[rev-vdW-DF2] C2H6 adsorbed on Ru/Si-terminated CsCl-type RuSi(110): largest C-H bond length inside the adsorbate = 1.11 Å, carbon–carbon bond length in the adsorbate = 1.52 Å
[rev-vdW-DF2] Nb(CH2)(CH3) adsorbed on Si-terminated NbSi2(10-12): largest C-H bond length inside the adsorbate = 1.12 Å